Computed values

Compound & Symmetry & experimental value & Method & ΔE$_f$ [eV atom⁻¹] \\
\hline
CaI$_3$Rb & #62 & - & r2SCAN+rVV10 & -1.82 \\
O$_{13}$Y$_2$Zr$_5$ & #1 & - & DFT (PBE) & -3.47 \\
caesium hexafluoroantimonate & #148 & - & r2SCAN+rVV10 & -2.84 \\
AsI$_3$Ra$_3$ & #5 & - & r2SCAN+rVV10 & -1.78 \\
copper monobromide-IV & #129 & CuBr (F-43m): formation enthalpy = -105 kJ/mol (single crystal, 298.15 K) & r2SCAN+rVV10 & -0.30 \\
tin(IV) oxide & #65 & SnO2 (P42/mnm): formation enthalpy = -577.6 kJ/mol (298 K) & HSE06 hybrid DFT & -1.44 \\
CdSe & Fm-3m & CdSe (α, P63mc): formation enthalpy = -141.9 kJ/mol, or -0.7353 eV/atom (298.15 K, from vapour pressure at 813-1013 K, Knudsen effusion) & r2SCAN+rVV10 & -0.67 \\
KO$_6$SbW & #2 & - & r2SCAN meta-GGA & -2.02 \\
AsGd$_4$P$_2$ & #15 & - & r2SCAN meta-GGA & -1.49 \\
alabandite (manganous sulfide) & - & formation enthalpy = -213.8 kJ/mol (alabandite, 298.15 K) & HSE06 hybrid DFT & -1.17 \\
CoFeGeRu & #216 & - & DFT (PBE) & -0.13 \\
Cr$_2$CsS$_5$Sc & #12 & - & DFT (PBE) & -1.17 \\